| crystal | symmetry | system | functional | remark | result |
|---|---|---|---|---|---|
| Sc3Al2N5 | I4/mmm | (110) surface, 4.3 Å film | DFT-PBEsol | - | mean distance to the nearest neighbour 2.046 Å; distance between the film's outermost nuclei 2.268 Å; shortest distance between two atoms 1.940 Å |
| FeRu3 | P63/mmc | (0001) surface, 8.3 Å film | DFT-PBEsol | doubtful | mean distance to the nearest neighbour 2.481 Å; distance between the film's outermost nuclei 6.124 Å; shortest distance between two atoms 2.460 Å |
| tetragonal HfO2 | - | (100) slab, 5.4 Å film | DFT-PBE | - | mean distance to the nearest neighbour 2.062 Å; distance between the film's outermost nuclei 3.875 Å; shortest distance between two atoms 2.041 Å |
| NaMnP | P4/nmm, #129 | (100) slab, 9.3 Å film | DFT-PBEsol | - | mean distance to the nearest neighbour 2.469 Å; distance between the film's outermost nuclei 7.811 Å; shortest distance between two atoms 2.229 Å |
| ordered BiOCl0.5Br0.5 | P2_1/m, #11 | isolated sheet, 1 layer | PBE+D3(BJ) | - | mean distance to the nearest neighbour 2.594 Å; height between the outermost atoms 5.790 Å; lattice constant a 3.891 Å; lattice constant b 7.775 Å |
| AlP | - | film, in (110) orientation,, about 10 Å thick, with As for the outermost P | DFT-PBEsol | - | mean distance to the nearest neighbour 2.361 Å; height between the outermost atoms 8.386 Å; distance from a replaced site to the nearest atom of the rest of the film 2.397 Å |
| B3 AlAs | - | (110) slab, 6.0 Å film | DFT (r2SCAN) | - | mean distance to the nearest neighbour 2.438 Å; distance between the film's outermost nuclei 4.440 Å; shortest distance between two atoms 2.421 Å |
| ThWB4 | Cmmm, #65 | (010) slab, 14.4 Å film | DFT (r2SCAN) | - | mean distance to the nearest neighbour 2.049 Å; distance between the film's outermost nuclei 13.51 Å; shortest distance between two atoms 1.737 Å |
| MnFe2Ni9 | P-3m1, #164 | (0001) slab, 18.2 Å film | DFT-PBEsol | - | mean distance to the nearest neighbour 2.449 Å; distance between the film's outermost nuclei 16.09 Å; shortest distance between two atoms 2.424 Å |
| PdTaNbS6 | Cm, #8 | isolated sheet, 1 layer | PBE+D3(BJ) | - | mean distance to the nearest neighbour 2.403 Å; height between the outermost atoms 3.673 Å; lattice constant a 3.244 Å; lattice constant b 18.07 Å |
| LiZrSiP | P4/nmm, #129 | (100) slab, 3.5 Å film | DFT (LDA) | - | mean distance to the nearest neighbour 2.386 Å; distance between the film's outermost nuclei 2.463 Å; shortest distance between two atoms 2.357 Å |
| CdGeN2 | P3m1, #156 | (11-20) slab, 6.6 Å film | DFT-PBEsol | - | mean distance to the nearest neighbour 1.899 Å; distance between the film's outermost nuclei 5.623 Å; shortest distance between two atoms 1.744 Å |
| B2 PdCu | - | (110) slab, 8.5 Å film | DFT-PBE | - | mean distance to the nearest neighbour 2.590 Å; distance between the film's outermost nuclei 6.347 Å; shortest distance between two atoms 2.583 Å |
| TaP | P-6m2 | (11-20) surface, 8.3 Å film | DFT-PBE | - | mean distance to the nearest neighbour 2.498 Å; distance between the film's outermost nuclei 6.817 Å; shortest distance between two atoms 2.469 Å |
| NiAs-type TiAs | P6_3/mmc, #194 | (11-20) slab, 5.4 Å film | DFT-PBEsol | - | mean distance to the nearest neighbour 2.489 Å; distance between the film's outermost nuclei 3.713 Å; shortest distance between two atoms 2.463 Å |
| PtFe | - | film, in (110) orientation,, about 8 Å thick, with Co for the outermost Fe | DFT-PBEsol | - | mean distance to the nearest neighbour 2.535 Å; height between the outermost atoms 5.572 Å; distance from a replaced site to the nearest atom of the rest of the film 2.515 Å |